| Formula | Symmetry | System | Functional | Remark | Mean electron effective mass [m_e] |
|---|---|---|---|---|---|
| IrSbTe | Pca21 | - | DFT (PBEsol) | - | 0.61 |
| LiBaBi | P63/mmc | - | PBEsol+D3(BJ) | doubtful | 0.31 |
| Bi2Sb2S3Te3 | Pm | sheet, 1 layer | DFT-LDA | - | 0.14 |
| ordered InSe0.5S0.5 | - | 2D sheet | DFT (PBEsol) | - | 0.21 |